[ωB97M-V//r²SCAN+rVV10] amorphous SiO2 with 4.1 OH per nm², reaction [C2H3O2]* + MoOF4 → F* + [C2H3O2]MoOF3 at a full inhibitor layer of acetic acid (bound by AcOH + OH* → C2H3O2* + H2O; 3.4 per nm²), 1.45 nm² cell (remark: not checked against measurements; from a constrained structure, not a true saddle; one patch of a glass that a learned potential made; the slab has a lower form): apparent barrier (transition state vs. separated reactants) = -0.42 eV, ΔE‡ (from the adsorbed state) = 0.68 eV
[rev-vdW-DF2//r²SCAN+rVV10] F-terminated α-Al2O3(0001) (10.2 F/nm²), reaction AlBr2* + F* + HBr(g) → AlBr3* + HF(g) at a top Al atom (originally bonded to 3 F and 3 O), rebuilt surface, 1.37 nm² simulation cell (remark: not checked against measurements; a state may be metastable; the starting site has a lower form; the surface has many rebuilt forms, and lower ones may exist): reaction energy of ligand uptake = 0.44 eV
[r²SCAN+rVV10] vacancy-compensated Ca-doped Pca2₁ ZrO2, Ca on 3.12% of cation sites and vacancies on 1.56% of O sites, zero stress, one Zr31CaO63 SQS supercell, best unconstrained minimum-energy path found for switching 32 f.u.: VTS per cation = 33.99 Å3, theoretical energy gap (at the transition state) = 4.3 eV
[rev-vdW-DF2//r²SCAN+rVV10] clean (0001) facet of Ru, bis(ethylcyclopentadienyl)ruthenium adsorbed on a full inhibitor layer of CF3COOH (bound by CF3COOH → C2O2F3* + ½ H2; 6.3 per nm²), slab cell with a surface area of 1.57 nm² (remark: not checked against measurements): molecular adsorption energy (negative if bound) = -0.73 eV
[r²SCAN+rVV10] EtOH adsorbed on GaN(0001), with OH on three in four of the top Ga atoms and H2O on the rest, molecular adsorption, coverage 0.95 nm⁻² (remark: the slab has an unscreened polarization field; the surface is metastable, as it has a lower form): minimum H-bond length, surface O-H···O (H···acceptor distance) = 1.41 Å, maximum change in O–H bond length upon adsorption = 0.038 Å, maximum change in C–O bond length upon adsorption = 0.013 Å
[scalar-relativistic PBE0] free pair of neutral rubidium and platinum atoms, lowest-energy state found, zero impact parameter, as a function of c.m. collision energy (remark: not checked against measurements; lacks spin-orbit coupling, which matters here): closest-approach distance at 1 eV = 1.926 Å, closest-approach distance at 3 eV = 1.827 Å, closest-approach distance at 10 eV = 1.648 Å, closest-approach distance at 30 eV = 1.439 Å, closest-approach distance at 100 eV = 1.182 Å
[r²SCAN+rVV10] lone potassium atom on a free-standing one-layer 1H-MoSe2 membrane with a small pore of two neighbouring missing Se columns, TS for passing through the sheet: energy penalty for distorting the sheet = 0.90 eV
[PBE0-D3(BJ)//ωB97X-D3(BJ)] gas-phase electron-impact dissociative ionization e + IF2 → IF⁺ + F + 2e (remark: not checked against measurements): thermodynamic energy threshold E_thr at 0 K = 12.53 eV
[r2SCAN] In-Ga-Zn oxide (amorphous, 3:1:1 metal atomic ratio), O atom (bonded to 2 In and 2 Zn; 3.09 Å from the defect) at interstitial H (charge -1; as H on metal; nearest metals In at 1.8 Å, Zn at 1.9 Å, Ga at 2.7 Å, In at 2.9 Å and In at 3.3 Å) (remark: not checked against measurements; a learned potential made the glass; usually not the lowest form at this charge; without the cell's charged background, about 0.2 eV higher per unit of positive charge; with the core hole its sign may differ): O 1s XPS binding energy shift (initial-state approximation) referenced to the mean of all O sites in the defect-free film = 0.04 eV, ΔEB(O 1s, initial state) with respect to the same site in the defect-free cell = 0.02 eV
[HISS] baddeleyite-type hafnium oxide, Mn-on-Hf substitution, spin state with total moment 4 μB for defect charge -1 and 5 μB for defect charge -2 (remark: such values missed their lab check): relaxation energy in charge state -1, from the equilibrium geometry of charge state -2 = 1.54 eV, Huang–Rhys factor in charge state -1, starting from the geometry of charge state -2 = 33, effective phonon energy at charge -1, -1/-2 configuration coordinate = 43 meV, relaxation energy in charge state -2, from the equilibrium geometry of charge state -1 = 1.76 eV, Huang–Rhys factor in charge state -2, starting from the geometry of charge state -1 = 45, effective phonon energy at charge -2, -1/-2 configuration coordinate = 36 meV
[ωB97M-V//ωB97X-D3(BJ) (ωB97X-V for some structures)] reactant-side complex (gas-phase ligand exchange, MoOF4 + AlH(CH3)2 → MoH(O)F3 + Al(CH3)2F), total electron spin 0 (remark: not checked against measurements): H_rel (298 K, separated reactants as zero) = -63.2 kJ mol⁻¹
[ωB97M-V//ωB97X-D3(BJ)] gas-phase reaction HfCpCl3 + SiH3OH → Hf(OSiH3)Cl3 + CpH, second reactant: a molecular model of a lone silanol, in its smallest model; surface modeled: silica: Eckart tunneling correction factor for the highest transition state at 100 °C = 2.7, Eckart tunneling correction factor for the highest transition state at 200 °C = 1.8, Eckart tunneling correction factor for the highest transition state at 300 °C = 1.5, Eckart tunneling correction factor for the highest transition state at 400 °C = 1.3
[r²SCAN+rVV10] vacancy-compensated Gd-doped Pca2₁ HfO2, Gd on 6.25% of cation sites and vacancies on 1.56% of O sites, (111) film with εxx = εyy = +1% in the film plane, one quasirandom Hf30Gd2O63 supercell, monodomain, index 1 for the long axis, index 3 for the polarization direction relative to fluorite (remark: not checked against measurements): effective d33 of a film clamped by its substrate, along the film normal = -1.46 pm/V
[PBE0-D3(BJ)//ωB97X-D3(BJ)] gaseous Re(OH)2, name: dihydroxorhenium (remark: not checked against measurements; includes a large, rough spin-orbit shift; a ground state's spin is unsure): vertical ionization potential = 8.10 eV, adiabatic electron affinity = 0.86 eV
[ωB97M-V//ωB97X-D3(BJ)] the gas-phase dissociation BH(OiPr)⁺ → B(OiPr) + H⁺ (remark: not checked against measurements): dissociation energy D_0 = 9.82 eV
[r2SCAN] Cl on O's site in a stack of amorphous SiO2 between Mo(110) electrodes with 1.8 more O per nm², in a-SiO2, 8.7 Å from the outermost atomic plane of the electrode at interface 1, coordinated by 2 Si, 8.9×10¹³ cm⁻² (remark: one site in one model; the defect moves or rebonds away from this site; another charge is nearly as low): defect charge state in electronic equilibrium with the electrode = 0.00 e, electrons donated by the defect to the electrode (Bader) = -0.03, Q_Bader(Cl) = -0.78 e, d_min of the Cl atom (bond to Si) = 2.02 Å
[RPBE on r²SCAN geometries] CuAl2 [I4/mcm], Ti migration by the vacancy mechanism, on Al's site, paired with a vacancy of Al (remark: not checked against measurements): solute–vacancy binding energy (positive = attractive) = 0.73 eV
[r²SCAN molecular dynamics] initially clean Si(100)-p(2×2) buckled-dimer surface with F at a coverage of 13.5 × 10¹⁴ cm⁻², one impact of a neutral 25 eV Ar atom, incident along the normal, aimed at a point 0.1 Å from the highest Si atom, on a line that passes 1.30 Å from F 0.8 Å above the top and 1.50 Å from F 0.6 Å above the top, slab at 0 K, depths below the host's highest atom, negative above it (remark: one trajectory, not a mean): projectile nearest-neighbour distance after 1.2 fs = 3.23 Å, projectile nearest-neighbour distance after 7.1 fs = 2.65 Å, projectile nearest-neighbour distance after 13.1 fs = 2.13 Å, projectile nearest-neighbour distance after 19.6 fs = 1.81 Å, projectile nearest-neighbour distance after 24.7 fs = 1.56 Å, projectile nearest-neighbour distance after 36.4 fs = 2.14 Å
[RPA@PBEsol//r²SCAN+rVV10] H2O adsorbed at a hydroxylated β-Ga2O3(010) surface with 5.8 singly coordinated and 5.8 bridging OH per nm², molecular adsorption, coverage 0.73 nm⁻² (remark: not checked against measurements): adsorption energy, negative when adsorption is favourable = -0.73 eV
[optB88-vdW//rev-vdW-DF2] atomic Ni adsorbed on Al/Ni-terminated NiAl(110) precovered with 2.1 I per nm², lateral cell area: 0.94 nm² (remark: the same calculation in rev-vdW-DF2 missed its lab check on clean surfaces): E_form relative to bulk Ni = 0.59 eV, change in E_ads with respect to the pristine surface (positive = less strongly bound) = -0.33 eV
[r²SCAN+rVV10 on rescaled rev-vdW-DF2 geometries] Mo in place of one Sc atom in the top plane of the Sc-terminated ScSi(010) surface, axes c < a < b (remark: the same calculation in rev-vdW-DF2 missed its lab check on pure metals): substitution energy of Mo for Sc relative to bulk Mo and bulk Sc = 1.97 eV
[optB88-vdW//rev-vdW-DF2] the reaction Mo((CH3)3CN)2(N(CH3)2)2(g) + 6 SiH2Cl2(g) → MoSi2(s) + 2 CH3C(CH2)CH3(g) + 4 SiHCl3(g) + 2 CH3NCH2(g) + 6 H2(g) + N2(g) (remark: this method missed its lab check, putting depositions too far uphill): electronic energy change of the reaction, ΔE = 2.57 eV, Gibbs free energy of reaction at 200 °C and 1 bar partial pressure of each gas = -3.21 eV, Gibbs free energy of reaction at 300 °C and 1 bar partial pressure of each gas = -4.22 eV, Gibbs free energy of reaction at 400 °C and 1 bar partial pressure of each gas = -5.25 eV
[HSE06 on r²SCAN geometries] In-Ga-Zn oxide (amorphous, 1:3:6 metal atomic ratio), Zn atom (bonded to 3 O; to 4 O without the defect; 1.55 Å from the defect) at an O vacancy (charge 0; the missing O was bonded to 1 Ga and 3 Zn; nearest metals Zn at 1.5 Å, Zn at 1.6 Å, Zn at 1.9 Å, Ga at 2.6 Å and Zn at 3.1 Å) (remark: such values missed their lab check; a learned potential made the glass; includes a lasting rearrangement of the glass): C_Q (e²qQ/h) of ⁶⁷Zn = -16.1 MHz
[optB88-vdW//rev-vdW-DF2] NO* + * → N* + O* on Ni/Si-terminated NiSi(111), with * a surface site (remark: not checked against measurements): reaction energy relative to isolated adsorbed species, without coadsorbate interactions = -2.61 eV